PBE0-D3(BJ)/SMD//B3LYP-D4 gives H3PO4-induced splitting of In(OH)2(H2O)-NH2 (InN model cluster) at its In–N bond under aqueous conditions (3 additional explicit water molecules, 1 M etchant, pathway in which the metal first binds the incoming group) (remark: this method missed its lab check; includes the metal's uptake of water; the metal may hold too few waters) a Gibbs free energy of the reactant complex relative to the separated reactants at 25 °C of -56.6 kJ mol⁻¹, a G(first intermediate) − G(separated reactants) at 25 °C (intermediate with the bond intact and a new non-water group on the metal) of -68.8 kJ mol⁻¹, a G_rel(TS2) at 25 °C (In–O bond making, isolated reactants = 0) of -51.7 kJ mol⁻¹, a relative Gibbs energy ΔG of INT2 (bond uncleaved, incoming non-water group bound to the metal, 25 °C, separated reactants as zero) of -65.0 kJ mol⁻¹ and a ΔG‡ for In-N bond cleavage via TS3 measured from the separated reactants at 25 °C of -9.6 kJ mol⁻¹. PBEsol ΔSCF on r2SCAN+rVV10 geometries gives a surface O atom (bonded to 2 H and Hf; donating 2 H bonds to O; 2.9 Å below the adsorbate-free surface's top heavy atom) beside reacted BuPO3H2 (split into C4H10O3P (on Hf) and H (on O)) on a-HfO2 functionalized with OH at 6.7 groups/nm² (surface coverage 0.42 nm⁻²) (remark: its lab check passed, but had no case like this; one small patch, and a learned potential made the glass; other products may be lower) a binding energy Eb of the oxygen 1s level with respect to the vacuum level of the surface without adsorbates (calibrated to one measured line) of 536.80 eV and a XPS chemical shift of O 1s from the substrate component of 2.29 eV. r2SCAN+rVV10 predicts that antipolar orthorhombic Pbca Hf0.5Zr0.5O2 with an aluminum cation fraction of 6.25% and a compensating oxygen-vacancy concentration of 1.56% of O sites (polar-phase (001) in-plane lattice, ε∥ = +1%, this phase in its lowest-energy epitaxial orientation, single quasirandom Hf15Zr15Al2O63 supercell) has an effective coordination number of O of 3.3 and an average bond distance of O to its bonded neighbors of 2.123 Å. r²SCAN gives an O atom (bonded to 2 In and 2 Zn; 3.18 Å from the defect) at an O vacancy (charge +2; the missing O was bonded to 2 In and 2 Zn; nearest metals Zn at 2.1 Å, Zn at 2.3 Å, In at 2.4 Å, In at 2.4 Å and Zn at 2.8 Å) in non-crystalline In-Zn oxide of metal composition In:Zn = 1:2 (remark: not checked against measurements; a learned potential made the glass; includes a lasting rearrangement of the glass; without the cell's charged background, about 0.2 eV higher per unit of positive charge; with the core hole its sign may differ) an initial-state contribution to the O 1s binding energy shift from the average over O atoms in the defect-free film of 0.13 eV and a change in the atom's initial-state O 1s binding energy on introducing the defect of 0.18 eV. r²SCAN gives an O atom (bonded to 4 In; 3.36 Å from the defect) at an O vacancy (charge 0; the missing O was bonded to 3 In and 1 Ga; nearest metals Ga at 1.6 Å, In at 2.0 Å, In at 2.3 Å, In at 2.7 Å and Ga at 3.4 Å) in non-crystalline In-Ga oxide of metal composition In:Ga = 3:1 (remark: not checked against measurements; a learned potential made the glass; it may ionize in a larger cell; with the core hole its sign may differ) an initial-state contribution to the O 1s binding energy shift from the average over O atoms in the defect-free film of 0.10 eV and a change in the atom's initial-state O 1s binding energy on introducing the defect of -0.06 eV. r2SCAN on r2SCAN+rVV10 geometries gives a surface C atom (bonded to 3 H, and to O of the adsorbate; 0.1 Å above the adsorbate-free surface's top heavy atom) beside reacted atomic O (turned into CH3O (with CH3 from the slab, on Si)) on amorphous SiO2 with surface densities of 2.1 OSi(CH3)3 and 2.1 OH per nm² (surface coverage 0.69 nm⁻²) (remark: one small patch, and a learned potential made the glass; the surface is metastable, as it has a lower form; other products may be lower) a ground-state Bader charge of C of 0.62 e and a Bader atomic charge q(C) in the core-hole final state, hole charge counted of -0.56 e. r²SCAN gives one impact of a neutral 50 eV Ar atom on bare amorphous Al2O3 (impacting along the normal, in-plane distances 0.79 Å from O (0.6 Å below the top) and 0.88 Å from Al (1.2 Å below the top), at 0 K, when the force on the projectile peaks) (remark: not checked against measurements; one trajectory, not a mean; a learned potential made the glass) a potential energy relative to the slab at rest and the projectile at infinity of 21.41 eV. harmonic transition-state theory on rev-vdW-DF2 gives the reaction Ru(PhEt)* + O* → Ru* + cyclo[C(CH2CH3)CH(O)CHCHCHCH]* on Ru(10-15) (PhEt: ethylbenzene) (remark: this method missed its lab check on barriers; an adsorbate's ring lies on the surface, and has nearly left its metal; the barrier may be too low, as DFT didn't follow the whole path; a much lower path may exist; only an estimate, as no saddle converged) a 200 °C forward rate constant per site at unit coverages, log10(k/s⁻¹) of -19.4, a 300 °C forward rate constant per site at unit coverages, log10(k/s⁻¹) of -13.5 and a 400 °C forward rate constant per site at unit coverages, log10(k/s⁻¹) of -9.4. HSE predicts that a near-interface oxygen vacancy in the a-Al2O3/ZnO(11-20) stack (5.3 Å into the amorphous Al2O3 from interface 1, total charge 0, reaction: the O vacancy + H2 → 2 H on its cations) (remark: one path at one site in one model; not checked against measurements) has an energy change from the isolated neutral site and gaseous H2 to the initial state of 0.45 eV, a transition-state energy relative to the isolated neutral site and gas-phase H2 of 1.21 eV and a final-state energy relative to the isolated neutral site and gas-phase H2 of -0.60 eV. B2GP-PLYP-D3(BJ)//ωB97X-D3(BJ) gives gaseous GaH2(hmds) (name: (bis(trimethylsilyl)amido)dihydridogallium) a VIE of 8.87 eV. detailed balance with unit sticking on r2SCAN+rVV10//rev-vdW-DF2 predicts that AlBr(CH3CH(CH2)CH3)2 adsorbed on the Al-terminated (110) surface of D0₂₃ ZrAl3 (remark: the same calculation in rev-vdW-DF2 missed its lab check on binding energies; some starts fell apart, so it may be short-lived) has a log₁₀ of the desorption rate coefficient in s⁻¹ at 200 °C of -0.1, a log₁₀ of the desorption rate coefficient in s⁻¹ at 300 °C of 3.2 and a log₁₀ of the desorption rate coefficient in s⁻¹ at 400 °C of 5.5. HSE predicts that the Al_Si defect near the interface of SiO2 with the polar faces of Al0.25Ga0.75N (Al0.25Ga0.75N(0001) metal face/a-SiO2 interface 1, 5.9 Å into the SiO2, at a site bonded to 4 O) (remark: one site in one model; this method missed its lab check) has a Fermi contact coupling of 17O at the atom carrying the most spin, charge state 0 of -81.8 MHz.